Q: What does r2SCAN meta-GGA give for monoclinic SrPd9Ga3 (C2/m)?
A: The electron occupation of the 4d subshell per palladium atom is 9.4, the centroid of the occupied Pd 4d PDOS (EF = 0) is -2.69 eV, the electron occupation of the 4s subshell per gallium atom is 1.1, the centroid of the occupied Ga 4s PDOS (EF = 0) is -7.03 eV, the electron occupation of the 4p subshell per gallium atom is 2.1 and the centroid of the occupied Ga 4p PDOS (EF = 0) is -3.74 eV.

Q: What does r2SCAN meta-GGA give for CaLa2Ru (C2/m)?
A: The electron occupation of the 5d subshell per lanthanum atom is 2.3, the centroid of the occupied La 5d PDOS (EF = 0) is -1.55 eV, the electron occupation of the 4f subshell per lanthanum atom is 0.2, the centroid of the occupied La 4f PDOS (EF = 0) is -1.59 eV, the electron occupation of the 4d subshell per ruthenium atom is 7.5 and the centroid of the occupied Ru 4d PDOS (EF = 0) is -1.93 eV.